Compound & Case & Method & Remark & Result & experiment \\
\hline
In on ZnTe(001) & - & r2SCAN with HSE06 band edges & this method failed a lab check: a barrier's change between two contacts on one III–V crystal; this method failed a lab check: a barrier's change between two nitrides or other such compounds on Si or Ge & electron barrier 1.04 eV; hole barrier 0.92 eV & In on ZnTe: Schottky barrier for holes 1 eV (film, 1e+18 carriers per cm³, p-type, N-doped, diode ideality factor near 2, capacitance-voltage) \\
TiC(111)/4H-SiC(0001) contact with interfacial B_Si substitution & 3.05×10¹⁴/cm² & r2SCAN & the cell has a built-in field; a lone dopant may differ; an idealized interface; this method failed its lab check on Si and Ge & electron barrier 0.93 eV; hole barrier 1.67 eV & - \\
4H-SiC/Si0.9Ta0.1O1.25N0.53 interface & - & r2SCAN with hybrid band edges & a learned potential made the glass; this method failed a lab check: barrier for electrons & electron barrier 2.23 eV & - \\
Si (110)/RhSn interface & - & r2SCAN with HSE06 band edges & this method failed its lab check & electron barrier 0.60 eV; hole barrier 0.51 eV & - \\